Calculated properties

We ran r2SCAN+rVV10 on Sn3Se4 (Pbam) (temperature: 300) and found that its fractional four-phonon contribution to the inverse lifetime of heat-carrying phonons at 300 K from Boltzmann transport theory at the r2SCAN level is 12.2 % and its Λ_50 at 300 K (phonon BTE, r2SCAN) is 10.2 nm.

When Cr2SiO5 (I41/amd) (temperature: 300) is calculated with r2SCAN, the fractional four-phonon contribution to the inverse lifetime of heat-carrying phonons at 300 K from Boltzmann transport theory at the r2SCAN level is 6.2 % and the Λ_50 at 300 K (phonon BTE, r2SCAN) is 71.6 nm.

We ran r2SCAN on TiMoN2 (P63/mmc) (temperature: 300) and found that its fractional four-phonon contribution to the inverse lifetime of heat-carrying phonons at 300 K from Boltzmann transport theory at the r2SCAN level is 11.0 % and its Λ_50 at 300 K (phonon BTE, r2SCAN) is 12.8 nm.

We ran r2SCAN on Nb3N2 (Immm) (temperature: 300) and found that its fractional four-phonon contribution to the inverse lifetime of heat-carrying phonons at 300 K from Boltzmann transport theory at the r2SCAN level is 21.6 % and its Λ_50 at 300 K (phonon BTE, r2SCAN) is 41.4 nm.

When Gd2SnI2 (R-3m) (temperature: 300) is calculated with r2SCAN+rVV10, the fractional four-phonon contribution to the inverse lifetime of heat-carrying phonons at 300 K from Boltzmann transport theory at the r2SCAN level is 12.0 % and the Λ_50 at 300 K (phonon BTE, r2SCAN) is 32.1 nm.

We ran r2SCAN on MgNiGe2O6 (R3) (temperature: 300, grain: 50) and found that its fractional four-phonon contribution to the inverse lifetime of heat-carrying phonons at 300 K from Boltzmann transport theory at the r2SCAN level is 2.7 %, its Λ_50 at 300 K (phonon BTE, r2SCAN) is 72.5 nm and its ratio of polycrystalline to single-crystal lattice thermal conductivity for 50 nm grains at 300 K in r2SCAN is 42.4 %.

When Bi2FeO6 (P-1) (temperature: 300) is calculated with r2SCAN, the fractional four-phonon contribution to the inverse lifetime of heat-carrying phonons at 300 K from Boltzmann transport theory at the r2SCAN level is 8.8 % and the Λ_50 at 300 K (phonon BTE, r2SCAN) is 26.3 nm.

We ran r2SCAN on D019 Fe3Sn (P63/mmc) (temperature: 300) and found that its fractional four-phonon contribution to the inverse lifetime of heat-carrying phonons at 300 K from Boltzmann transport theory at the r2SCAN level is 6.7 % and its Λ_50 at 300 K (phonon BTE, r2SCAN) is 11.0 nm.

We ran r2SCAN on MnIrBr6 (R-3) (temperature: 300) and found that its fractional four-phonon contribution to the inverse lifetime of heat-carrying phonons at 300 K from Boltzmann transport theory at the r2SCAN level is 7.0 % and its Λ_50 at 300 K (phonon BTE, r2SCAN) is 14.1 nm.

When Ge5Te6 (R-3m) is calculated with r2SCAN+D4, the fractional four-phonon contribution to the inverse lifetime of heat-carrying phonons at 300 K from Boltzmann transport theory at the r2SCAN level is 11.2 % and the Λ_50 at 300 K (phonon BTE, r2SCAN) is 9.3 nm.

We ran r2SCAN on Co4Ga3Ge (R3) (temperature: 300) and found that its fractional four-phonon contribution to the inverse lifetime of heat-carrying phonons at 300 K from Boltzmann transport theory at the r2SCAN level is 3.9 % and its Λ_50 at 300 K (phonon BTE, r2SCAN) is 11.0 nm.

We ran r2SCAN on Sr3NpO6 (R-3) (temperature: 300) and found that its fractional four-phonon contribution to the inverse lifetime of heat-carrying phonons at 300 K from Boltzmann transport theory at the r2SCAN level is 3.0 % and its Λ_50 at 300 K (phonon BTE, r2SCAN) is 80.2 nm.